compound	symmetry	system	method	remark	result
Ca2MnGaO5	Ima2	-	r2SCAN	-	volume 12 Å³/atom
wurtzite zinc oxide	-	neutral missing O atom, net charge 0	RPA+ on r²SCAN's orbitals	this method missed its lab check	formation energy (against half a free O2 molecule) 4.41 eV
KOH	P21/c	(001) surface, ending in H over O, from the bulk band edges	HSE06	-	electron affinity -0.2 eV
InGa3Se4	P63mc	Se vacancy, site 2b at 1/3 2/3 0.46	r²SCAN+rVV10 with HSE06 band edges	further charges may be stable	unpaired electrons (charge 0) 0.00; unpaired electrons (charge -1) 1
MoS2	-	Ti migration by the interstitial mechanism, bulk 2H, charge +2, unpaired electrons: 2	HSE06	r2SCAN's barrier changed by -0.16 eV from the smaller supercell to the larger, so it may not be converged in the cell's size; this method missed its lab check	migration barrier (within the (0 0 1) plane) 1.04 eV
Pt₂PdSe₆	P-31m	-	HSE06	-	calculated layer band gap 1.56 eV
calcium thiocyanate (Ca(SCN)₂)	C2/c	N self-interstitial	HSE06	-	transition level above valence band (-2/-3) 3.84 eV; transition level below conduction band (-2/-3) 0.76 eV
arsenic triselenide (As₂Se₃)	C2/m	O incorporated on the Se sublattice, 4i site at (0.27, 0, 0.33)	HSE06	-	transition level above valence band (0/-2) 0.72 eV; transition level below conduction band (0/-2) 0.28 eV
Ba2GaNbO6	Fm-3m	K on Ba's site	DD-RSH-CAM	-	transition level above valence band (+1/0) 1.00 eV; transition level below conduction band (+1/0) 4.83 eV; transition level above valence band (0/-1) 1.24 eV; transition level below conduction band (0/-1) 4.60 eV
Ca₁₀V₃O₂₄P₃F₂	P-6	(0001) surface, outermost layer a half layer of Ca, subsurface 3 O and, on the other side, outermost layer a half layer of Ca, subsurface 3 O and Ca₃V₃O₆F	r2SCAN	-	mean surface energy 0.72 J/m²; filled surface states above valence top 0.17 eV; mean tensile surface stress averaged over directions 1.1 N/m
BaB₂Se₆	Cmce	Sb incorporated on the Se sublattice, 16g site at (0.21, 0.19, 0.59)	r²SCAN with HSE06 band edges	-	emission width at 300 K (electron capture at charge 0) 0.39 eV
SiC	-	S migration by the vacancy mechanism, 3C, on Si's site, paired with a vacancy of Si, charge +1, unpaired electrons: 1	RPA+ on r²SCAN's orbitals	r2SCAN's gap at that k-point is only 0.49 eV in one structure, and the RPA is unsure at small gaps; The program warned of lost_moment; this method missed its lab check	migration barrier (in all three dimensions) 6.13 eV
zirconium molybdate (ZrMo₂O₈)	C2/m	H at an interstitial site	DD-RSH-CAM	further charges may be stable	emission width at 300 K (hole capture at charge 0) 0.86 eV
tetragonal ZnNi	-	(001) surface, outermost layer a half layer of Zn, subsurface Ni	r2SCAN	-	surface energy 2.1 J/m2
ZnTi(BO3)2	P21/c	Be on B's site	r²SCAN with HSE06 band edges	-	unpaired electrons (charge +1) 0.00; unpaired electrons (charge 0) 1; unpaired electrons (charge -1) 0.00
SrNb2O4	Pbcm	self-trapped hole	r2SCAN	no self-trapped carrier was found	trapping energy 0.00 eV
C₃H₁₂NNaO₈P₂	P-1	(001) surface, outermost layer H, subsurface O (out of HO), H (out of HO), HO and 2 H	r²SCAN+rVV10	-	tensile surface stress averaged over directions 0.0 N/m
α-strontium metasilicate	C2/c	missing O atom, frac. coords [0.22, 0.41, 0.38], Wyckoff symbol 8f	r²SCAN with HSE06 band edges	further charges may be stable	emission width at 300 K (electron capture at charge +1) 0.80 eV
HfZr4N5	I4/m	(110) surface, ending in ZrN over ZrN and HfN	r2SCAN	-	tensile surface stress averaged over directions 1.6 N/m
half-Heusler PtDySb	-	(100) surface, outermost layer DySb, subsurface Pt	r2SCAN	-	work function 3.1 eV
Ti2SnO6	P-31m	Ti vacancy, in the growth that favours it most	r²SCAN with HSE06 band edges	further charges may be stable	formation energy with Fermi level in mid gap 5.60 eV
InAgCuY	F-43m	(110) surface, outermost layer InAgCuY, subsurface InAgCuY	r2SCAN	-	work function 3.8 eV
potassium hexafluorogermanate (K₂GeF₆)	P-3m1	missing F atom, growth conditions most conducive to defect formation	r²SCAN with HSE06 band edges	-	formation energy with Fermi level at valence band top (charge +1) -4.18 eV; formation energy with Fermi level at valence band top (charge 0) 1.48 eV; formation energy with Fermi level at valence band top (charge -1) 7.69 eV
Li2TaNbO6	R3	Nb on Ta's site	HSE06	further charges may be stable	transition level above valence band (+4/+3) 1.00 eV; transition level below conduction band (+4/+3) 4.15 eV; transition level above valence band (+3/+2) 1.00 eV; transition level below conduction band (+3/+2) 4.15 eV; transition level above valence band (+2/0) 1.00 eV; transition level below conduction band (+2/0) 4.15 eV